DFT results

Formula	Space group	Case	Method	Result
Sc3Al	Pm-3m	using the Sc3Sn cell parameters	vdW-DF2	c44 36.24 GPa; Voigt-Reuss-Hill Poisson ratio ν_VRH 0.220; longitudinal acoustic velocity (polycrystalline average) 5.595 km/s; transverse acoustic velocity vT in polycrystalline form 3.351 km/s; Debye temperature from elastic constants 383.7 K
VPd7Ge2	I4/mmm	-	MACE-MPA-0 (machine-learned potential)	c44 60.66 GPa; Voigt-Reuss-Hill Poisson ratio ν_VRH 0.336; longitudinal acoustic velocity (polycrystalline average) 4.608 km/s; transverse acoustic velocity vT in polycrystalline form 2.288 km/s; Debye temperature from elastic constants 303.4 K
Tl2LiAlH6	Fm-3m	-	LDA	c44 27.02 GPa; median of the energy distribution of optical transitions 4.392 eV; Voigt-Reuss-Hill Poisson ratio ν_VRH 0.296; longitudinal acoustic velocity (polycrystalline average) 3.265 km/s; transverse acoustic velocity vT in polycrystalline form 1.757 km/s; Debye temperature from elastic constants 260.4 K
NbSbO5	P4/nmm	-	PET-MAD-S 1.6 (machine-learned potential)	c44 42.26 GPa; Voigt-Reuss-Hill Poisson ratio ν_VRH 0.306; longitudinal acoustic velocity (polycrystalline average) 5.707 km/s; transverse acoustic velocity vT in polycrystalline form 3.018 km/s; Debye temperature from elastic constants 415.3 K
Ti2CrRh	P4/mmm	-	PET-OMat-S (machine-learned potential)	c44 61.24 GPa; Voigt-Reuss-Hill Poisson ratio ν_VRH 0.322; longitudinal acoustic velocity (polycrystalline average) 5.922 km/s; transverse acoustic velocity vT in polycrystalline form 3.037 km/s; Debye temperature from elastic constants 416.8 K
Ba2CoZnN	P4/mmm	-	SevenNet-l3i5 (machine-learned potential)	c44 15.40 GPa; Voigt-Reuss-Hill Poisson ratio ν_VRH 0.260; longitudinal acoustic velocity (polycrystalline average) 3.704 km/s; transverse acoustic velocity vT in polycrystalline form 2.111 km/s; Debye temperature from elastic constants 239.1 K
BaMoSbO6	P312	-	PET-OMat-S (machine-learned potential)	c44 32.24 GPa; Voigt-Reuss-Hill Poisson ratio ν_VRH 0.335; longitudinal acoustic velocity (polycrystalline average) 4.966 km/s; transverse acoustic velocity vT in polycrystalline form 2.472 km/s; Debye temperature from elastic constants 325.8 K
Sc2MnGeO6	R3	-	PET-OMat-S (machine-learned potential)	c44 64.86 GPa; Voigt-Reuss-Hill Poisson ratio ν_VRH 0.312; longitudinal acoustic velocity (polycrystalline average) 7.400 km/s; transverse acoustic velocity vT in polycrystalline form 3.867 km/s; Debye temperature from elastic constants 572.1 K
Zn2GeSiN4	I-4	-	PET-OMAD-S (machine-learned potential)	c44 146.3 GPa; Voigt-Reuss-Hill Poisson ratio ν_VRH 0.268; longitudinal acoustic velocity (polycrystalline average) 7.681 km/s; transverse acoustic velocity vT in polycrystalline form 4.326 km/s; Debye temperature from elastic constants 649.2 K
CsRbRhCl4Br2	I-4m2	-	PET-OMat-S (machine-learned potential)	c44 7.11 GPa; Voigt-Reuss-Hill Poisson ratio ν_VRH 0.288; longitudinal acoustic velocity (polycrystalline average) 2.134 km/s; transverse acoustic velocity vT in polycrystalline form 1.164 km/s; Debye temperature from elastic constants 121.5 K
V6WFe	P4/mmm	-	SevenNet-l3i5 (machine-learned potential)	c44 29.93 GPa; Voigt-Reuss-Hill Poisson ratio ν_VRH 0.405; longitudinal acoustic velocity (polycrystalline average) 5.367 km/s; transverse acoustic velocity vT in polycrystalline form 2.142 km/s; Debye temperature from elastic constants 304.4 K
LaZr2Ir2	I4/mmm	-	PET-OMat-S (machine-learned potential)	c44 16.04 GPa; Voigt-Reuss-Hill Poisson ratio ν_VRH 0.387; longitudinal acoustic velocity (polycrystalline average) 3.958 km/s; transverse acoustic velocity vT in polycrystalline form 1.697 km/s; Debye temperature from elastic constants 200.6 K
YInCO	P6_3mc	-	SevenNet-l3i5 (machine-learned potential)	c44 38.21 GPa; Voigt-Reuss-Hill Poisson ratio ν_VRH 0.304; longitudinal acoustic velocity (polycrystalline average) 5.405 km/s; transverse acoustic velocity vT in polycrystalline form 2.869 km/s; Debye temperature from elastic constants 379.9 K
Pt4GeS5	R-3m	-	PET-OMat-S (machine-learned potential)	c44 52.09 GPa; Voigt-Reuss-Hill Poisson ratio ν_VRH 0.377; longitudinal acoustic velocity (polycrystalline average) 3.897 km/s; transverse acoustic velocity vT in polycrystalline form 1.732 km/s; Debye temperature from elastic constants 228.4 K
CuGeSe2	R-3m	-	PET-OMAD-S (machine-learned potential)	c44 33.25 GPa; Voigt-Reuss-Hill Poisson ratio ν_VRH 0.342; longitudinal acoustic velocity (polycrystalline average) 4.205 km/s; transverse acoustic velocity vT in polycrystalline form 2.060 km/s; Debye temperature from elastic constants 261.0 K
AgCdPS4	I-4	-	SevenNet-0 (machine-learned potential)	c44 10.84 GPa; Voigt-Reuss-Hill Poisson ratio ν_VRH 0.356; longitudinal acoustic velocity (polycrystalline average) 3.050 km/s; transverse acoustic velocity vT in polycrystalline form 1.441 km/s; Debye temperature from elastic constants 164.9 K